Computed values

As_S (next to 3 Pb and 2 Sn) in SnPb3S4 (Amm2) (1 in 12) was studied in r2SCAN+rVV10, where its ΔE_sub equals 1.90 eV. Al_Co (next to 8 Co, 2 Nb and 2 W) in Co9WNbTi (Amm2) (1 in 18) was studied in GGA-PBEsol (remark: doubtful: it relaxed to a cell whose proportions differ from the given one's by over 8%), where its ΔE_sub equals -0.33 eV. Within optB86b-vdW, Sc_Ti in MoSi2-type PdTi2 (1 in 18) (remark: doubtful: it includes the strain energy of another functional's geometry) is found to have a ΔE_sub of 0.10 eV. Within PET-MAD-S 1.6 (machine-learned potential), Si_Ga (next to 2 Ga, 6 Zn and 4 Zr) in Ga3Zn3Zr2 (Pmmm) (1 in 12) is found to have a ΔE_sub of 0.12 eV. Within GGA-PBEsol, Te_Se in Sc5Se4 (I4/m) (1 in 12) is found to have a ΔE_sub of 0.92 eV. Within rMS-RPBEl, Bi_Sn (site 1 of 3) in PtSn3S5Te3 (Cm) (1 in 6) (remark: doubtful: it includes the strain energy of another functional's geometry) is found to have a ΔE_sub of 0.77 eV. Y_La in Al4GaAu3La2 (C222) (1 in 6) was studied in GGA-PBEsol, where its ΔE_sub equals 0.27 eV. B substituting for Si (site 3 of 3) in Si5GeSn4 (I-4m2) (1 in 15) was studied in HSE (remark: doubtful: it includes the strain energy of another functional's geometry), where its ΔE_sub equals 1.48 eV. Zn_Pd (4-fold site) in Sn4IrPd3La2 (C222) (1 in 9) was studied in HSE, where its ΔE_sub equals 1.21 eV. Within GGA-PBEsol, Pb_Ge in Cu6YGe2 (P4/mmm) (1 in 8) is found to have a ΔE_sub of 1.78 eV. Within LDA, O substituting for N (site 4 of 4) in YSc6N7 (Immm) (1 in 14) (remark: doubtful: it includes the strain energy of another functional's geometry) is found to have a ΔE_sub of -3.17 eV. Within rev-vdW-DF2, Cd_Pd in Pd2LaGe (Pnma) (1 in 16) (remark: doubtful: it includes the strain energy of another functional's geometry) is found to have a ΔE_sub of 1.33 eV. Within HSE, I_S (next to 4 Cd) in ordered Cd0.5Hg0.5S (P3m1) (1 in 16) (remark: doubtful: it includes the strain energy of another functional's geometry) is found to have a ΔE_sub of 1.17 eV. Within MS1, Ge_P in lacroixite (AlNaPO4F) (1 in 4) (remark: doubtful: it includes the strain energy of another functional's geometry) is found to have a ΔE_sub of 4.96 eV. Within MACE-MPA-0+D3(BJ) (machine-learned potential), C_N in Ga5NPAs3 (Imm2) (1 in 5) is found to have a ΔE_sub of 1.80 eV. S_Te (site 1 of 2) in SnY4PTe2 (P2/m) (1 in 8) was studied in GGA-PBEsol, where its ΔE_sub equals -0.54 eV.